[DFT (r2SCAN)] Fe on Ga's site with added H near the interface of Al2O3 on GaN(0001), 3.4 Å from the Al2O3/Ga-face GaN(0001) interface (interface 1), on the GaN side (remark: one site in one model; not checked against measurements): E_b(H) at constant q = 0 (vs. free H atom, E_b > 0 means bound) = 1.73 eV, E_b vs. free H atom (E_F = E_v + E_g/2 in GaN, > 0 if bound) = 1.73 eV, energy cost of removing the bound H as a free atom with E_F at the conduction band edge of GaN = 1.73 eV
[DFT (r2SCAN)] an O vacancy with added H near the interface of amorphous HfO2 on amorphous Al2O3, 1.9 Å into the amorphous Al2O3 from interface 1 (remark: one site in one model; a lower structure may be missing; the passivant doesn't stay bonded at the defect; not checked against measurements): E_b(H) at constant q = +2 (vs. free H atom, E_b > 0 means bound) = 0.93 eV, detachment energy of hydrogen as a free atom when the Fermi level lies at the valence band edge of amorphous HfO2 = 4.72 eV
[hybrid DFT (HSE06)] oxygen vacancy with incorporated hydrogen near the interface between amorphous SiO2 and the amorphous InGaZnO4 beneath it, 1.5 Å deep in a-SiO2, measured from interface 2 (remark: one site in one model; includes a wider rearrangement of the stack; an unsure charge correction; the passivant doesn't stay bonded at the defect; not checked against measurements): detachment energy of hydrogen as a free atom when the Fermi level lies at the valence band edge of amorphous InGaZnO4 = 5.65 eV, E_b(H) at E_F = midgap of a-InGaZnO4 (vs. free H atom, E_b > 0 means bound) = 4.34 eV, dissociation energy for release of a free H atom, E_F = E_CBM of a-InGaZnO4 = 3.03 eV
[DFT (r2SCAN)] a Ge dangling bond (backed by three O) with added H near the interface of GeO2 on Ge(001), 3.6 Å into the amorphous GeO2 from interface 2 (remark: one site in one model; a nearby site is lower; a lower state of another sort isn't counted; a lower structure may be missing; not checked against measurements): E_b(H) at constant q = 0 (vs. free H atom, E_b > 0 means bound) = 3.53 eV, binding energy relative to an isolated H atom with the Fermi level at the Ge valence band maximum (positive = bound) = 3.53 eV, dissociation energy to release a free H atom with the Fermi level at midgap of Ge (positive if bound) = 3.53 eV, H binding energy with respect to the isolated atom, Fermi energy at the conduction-band edge of Ge (positive if binding is favourable) = 3.53 eV
[DFT (r2SCAN)] N on Si's site with added H near the interface of pseudomorphic Si0.75Ge0.25 on Si(001), 7.2 Å into the Si from interface 1 (remark: one site in one model; not checked against measurements): E_b(H) at constant q = 0 (vs. free H atom, E_b > 0 means bound) = 2.92 eV, E_bind(H) (relative to the isolated atom, ε_F at the VBM of Si0.75Ge0.25, positive if exothermic) = 2.92 eV, E_b vs. free H atom (E_F = E_v + E_g/2 in Si0.75Ge0.25, > 0 if bound) = 2.92 eV, energy cost of removing the bound H as a free atom with E_F at the conduction band edge of Si0.75Ge0.25 = 2.76 eV
[HISS] oxygen vacancy with incorporated hydrogen near the interface between amorphous HfO2 and the amorphous SiO2 beneath it, 5.5 Å deep in a-SiO2, measured from interface 1 (remark: one site in one model; not checked against measurements): E_b(H) at constant q = +1 (vs. free H atom, E_b > 0 means bound) = 3.99 eV, E_b(H) at constant q = 0 (vs. free H atom, E_b > 0 means bound) = 0.26 eV, E_b(H) at E_F = midgap of a-HfO2 (vs. free H atom, E_b > 0 means bound) = 2.12 eV
[DFT (r2SCAN)] Mg on Ga's site with added H near the interface of pseudomorphic Al0.25Ga0.75N on GaN(0001), 3.7 Å from the Al0.25Ga0.75N/Ga-face GaN(0001) interface (interface 1), on the GaN side (remark: one site in one model; not checked against measurements): E_bind(H) (relative to the isolated atom, ε_F at the VBM of GaN, positive if exothermic) = 3.38 eV, E_b vs. free H atom (E_F = E_v + E_g/2 in GaN, > 0 if bound) = 2.20 eV, energy cost of removing the bound H as a free atom with E_F at the conduction band edge of GaN = 1.02 eV
[DFT (r2SCAN)] oxygen vacancy with an added hydrogen atom near the interface of amorphous Al2O3 deposited on β-Ga2O3(-201), 5.0 Å deep in a-Al2O3, measured from interface 1 (remark: one site in one model; a lower structure may be missing; not checked against measurements): binding energy (positive if bound) relative to a free H atom (Fermi level at the CBM of β-Ga2O3) = 2.73 eV
[DFT (r2SCAN)] Si vacancy with added H near the interface of pseudomorphic Si0.5Ge0.5 on Si(001), located in Si, interface 1 at a distance of 3.4 Å (remark: one site in one model; not checked against measurements): E_b(H) at constant q = +1 (vs. free H atom, E_b > 0 means bound) = 3.09 eV, E_b(H) at constant q = 0 (vs. free H atom, E_b > 0 means bound) = 3.10 eV, E_b(H) at constant q = -2 (vs. free H atom, E_b > 0 means bound) = 2.70 eV, E_bind(H) (relative to the isolated atom, ε_F at the VBM of Si0.5Ge0.5, positive if exothermic) = 3.10 eV, E_b vs. free H atom (E_F = E_v + E_g/2 in Si0.5Ge0.5, > 0 if bound) = 2.97 eV, energy cost of removing the bound H as a free atom with E_F at the conduction band edge of Si0.5Ge0.5 = 2.76 eV
[DFT (r2SCAN)] Ge on Ga's site with added H near the interface of Si3N4 on the polar faces of GaN, 3.2 Å into the GaN from interface 1, the Ga face, (0001), of GaN against Si3N4 (remark: one site in one model; not checked against measurements): E_b(H) at constant q = 0 (vs. free H atom, E_b > 0 means bound) = 1.71 eV, energy cost of removing the bound H as a free atom with E_F at the conduction band edge of GaN = 1.15 eV
[HISS] C on Si's site with added H near the interface of nitrided SiO2 on 4H-SiC(11-20), 6.8 Å on the 4H-SiC side of interface 1 (remark: one site in one model; not checked against measurements): E_b vs. free H atom (E_F = E_c of 4H-SiC, > 0 if bound) = 2.20 eV
[hybrid DFT (HSE06)] Al-site Ti with added H close to the a-Al2O3/a-InGaZnO4 interface, 1.3 Å deep in a-Al2O3, measured from interface 1 (remark: one site in one model; not checked against measurements): E_b(H) at constant q = 0 (vs. free H atom, E_b > 0 means bound) = 1.16 eV